Simulation summary

- trigonal FeNi5 [P-3m1], +2.4% uniaxial strain along [0001]: PBE average transverse strain -0.490 %
- rhombohedral In2GaAlO6 [R3], +3% uniaxial strain along [11-20]: PBEsol average transverse strain -0.881 %
- rhombohedral Hf3V2N5 [R-3m], +1% uniaxial strain along [0001]: PBE average transverse strain -0.355 %
- trigonal Ta2N [P-3m1], -3.6% uniaxial strain along [0001]: PBEsol average transverse strain 1.373 %